Computed values

Formula; Case; Method; Remark; Workfunction [eV]
WVSe4; freestanding sheet, lattice parameters set to NbWSe4 values; r²SCAN+rVV10; -; 5.56
hafnium silicon telluride (HfSiTe); freestanding sheet, under an in-plane biaxial strain of +1%; r²SCAN; -; 4.78
TiGePTe2; freestanding sheet, under an in-plane biaxial strain of +2%; rev-vdW-DF2; doubtful; 4.74
HfWS2Se2; sheet; r²SCAN; -; 5.17
CrTa3Se8; freestanding sheet; GGA-PBEsol; -; 4.70
TiSe2; sheet; HSEsol; doubtful: this k-mesh is coarse for a metal; 5.29
SnCuO2; freestanding sheet, εyy = +1.6%, other strain components zero, y in-plane and ⊥ shortest lattice vector; GGA-PBEsol; doubtful; 5.34
ZnIn2S4; sheet, -1.2% biaxial strain in its plane; GGA-PBEsol; doubtful; 4.40